| formula | space group | theory | result |
|---|---|---|---|
| Sr3Co2O6 | Imm2 | r2SCAN+U | crystal density 5.29 g/cm3; E_hull (compound itself excluded from the hull) 8 meV atom⁻¹ |
| LiNi2O4 | P2/m | r2SCAN+U | crystal density 4.73 g/cm3; E_hull (compound itself excluded from the hull) 45 meV atom⁻¹ |
| Rb2Ba(O2)2 | Ibam | DD-r2SCANH with spin-orbit coupling | Eg^dir − Eg (DD-r2SCANH) 0.00 eV |
| BaCaAuCl2F3 | Cmme | r2SCAN | total magnetic moment per atom 0.0 μ_B/atom |
| BaFe4InO7 | Imm2 | r2SCAN+U | calculated smallest direct gap 1.12 eV |
| Re2OsRh2Al4 | I4/mmm | r2SCAN | K0 241 GPa |
| Li3AgTe2 | Pn-3m | r2SCAN+rVV10 | total magnetic moment per atom 0.0 μ_B/atom |
| LiAlTiO4 | Imma | r2SCAN | crystal density 3.55 g/cm3; E_hull (compound itself excluded from the hull) 39 meV atom⁻¹; cohesive energy 6.13 eV per atom |